r2SCAN+rVV10 run on ZrSnO4 (space group Cmmm, orthorhombic) finished: me* = 0.41 m_0
r2SCAN+rVV10, without spin-orbit coupling, over all directions run on Mg2CdSe3 (space group Cc, monoclinic) finished: me* = 0.20 m_0
r²SCAN run on ilmenite-type LiAsO3 (space group R-3) finished: me* = 0.56 m_0
r2SCAN+U+rVV10, without spin-orbit coupling, over all directions run on Ca2Ni3O8 (space group C2/m) finished: me* = 1.95 m_0
r2SCAN+rVV10 run on CsCuPdS5 (space group P21/m, monoclinic) finished: me* = 2.07 m_0
HSE06 with spin-orbit coupling where it matters, over all directions run on pyrochlore praseodymium stannate (remark: without spin-orbit coupling) finished: me* = 0.34 m_0
r2SCAN+rVV10, without spin-orbit coupling, over all directions run on Sc4O4Se3 (space group Amm2) finished: me* = 0.19 m_0
HSE06 with spin-orbit coupling where it matters, over all directions run on wurtzite-derived Zn3MoN4 finished: me* = 1.96 m_0